DFT results

formula & space group & system & method & remark & E$_{surf}$ [J/m²] \\
\hline
Mg$_3$YCu$_3$ (0001) surface & P6$_3$/m, hexagonal & 4.4 Å film & PET-MAD-S 1.6 (machine-learned potential) & - & 1.09 \\
La$_3$AuZn$_2$ (1 1 0) surface & P4/mmm, tetragonal & 5.3 Å film & HISS & doubtful: it includes the strain energy of another functional's geometry & 0.90 \\
Zn$_4$Al (0001) surface & R-3m, rhombohedral & 10.9 Å film & DFT-HSE06 & doubtful: it includes the strain energy of another functional's geometry & 0.49 \\
Fe$_3$Al$_2$Ge (10-10) surface & P6$_3$/mmc, hexagonal & 8.4 Å film & DFT-HSE06 & doubtful: it includes the strain energy of another functional's geometry & 1.51 \\
BaMg$_2$AgGa (1 0 0) surface & I4mm, tetragonal & 7.0 Å film & DFT-HSE06 & doubtful: it includes the strain energy of another functional's geometry & 0.73 \\
LuAgTe2 & P-3m1 & (11-20) surface, 10.6 Å film & r2SCAN+SOC & - & 0.56 \\
yttrium tetraboride (YB$_4$) & P4/mbm, tetragonal & (1 0 1)-oriented surface, 6.9 Å film & DFT-HSE06 & doubtful: it includes the strain energy of another functional's geometry & 2.45 \\
WIr$_8$ (0 0 1) surface & I4/mmm, tetragonal & 7.7 Å film & vdW-DF3-opt1 & doubtful: it includes the strain energy of another functional's geometry & 3.59 \\
CoPt$_2$Ni (1 1 0) surface & Pmm2, orthorhombic & 6.5 Å film & DFT-HSE06 & doubtful: it includes the strain energy of another functional's geometry & 1.47 \\
Co$_2$Ag$_3$Al$_3$ (0 1 0) surface & Cm, monoclinic & 4.3 Å film & PET-OMat-S (machine-learned potential) & - & 1.33 \\
NbNiSi$_2$ (1 0 0) surface & P4/nmm, tetragonal & 3.5 Å film & DFT-PBEsol & - & 2.36 \\
LaCo$_2$P$_2$ (1 0 0) surface & P4/nmm, tetragonal & 4.0 Å film & r2SCAN+rVV10 & doubtful: it includes the strain energy of another functional's geometry & 1.44 \\
LaY$_2$In (1 0 0) surface & I-4m2, tetragonal & 4.8 Å film & DFT-HSE06 & doubtful: it includes the strain energy of another functional's geometry & 0.74 \\
La$_2$Ni$_3$Si$_2$ (0 0 1) surface & C2/m, monoclinic & 11.9 Å film & r2SCAN+rVV10 & - & 1.65 \\
dihafnium nitride (Hf$_2$N) & P-3m1, trigonal & (10-10)-oriented surface, 16.7 Å film & DFT-HSE06 & doubtful: it includes the strain energy of another functional's geometry & 2.77 \\
MgCd$_2$SSe$_2$ (0 1 0) surface & Cmc2$_1$, orthorhombic & 7.3 Å film & DFT-PBEsol & - & 0.38 \\
Al3B2As5 & Imm2 & (100) surface, 7.4 Å film & r2SCAN+D3(BJ)+SOC & doubtful: it includes the strain energy of another functional's geometry & 0.96 \\
NbW & Cmmm & (010) surface, 9.1 Å film & r2SCAN+rVV10 & - & 3.05 \\
ordered In$_{0.2}$Ga$_{0.2}$Al$_{0.6}$P (1 0 0) surface & Imm2, orthorhombic & 5.9 Å film & optPBE-vdW & doubtful: it includes the strain energy of another functional's geometry & 0.99 \\
Heusler MnFe$_2$Al (1 1 0) surface & Fm-3m, cubic & 7.9 Å film & DFT-PBEsol & not the ground state & 2.95 \\
MoPtNi$_2$ (1 0 0) surface & I4/mmm, tetragonal & 3.7 Å film & DFT (LDA) & doubtful: it includes the strain energy of another functional's geometry & 3.16 \\
BeAg2I4 & I-42m & (101) surface, 11.2 Å film & DFT-HSE06 & - & 0.07 \\
Ti5Ru4Cu & P4/m & (110) surface, 14.4 Å film & DFT-r2SCAN & doubtful: the cells may differ in a second way, such as a distortion that only some of them made, so their differences needn't come from the stated change & 2.90 \\
PdSbF$_6$ (0 0 1) surface & Fm-3m, cubic & 8.3 Å film & WC & doubtful: this method may have relaxed the cell to another structure than the given one & 0.28 \\